Simulation summary

Calculations on Nb2PN in P-6m2 with r2SCAN+rVV10 yield a crystallographic density Dx of 7.25 g/cm3, a cohesion energy of 6.53 eV per atom and a DOS(EF) of 0.175 per eV per atom.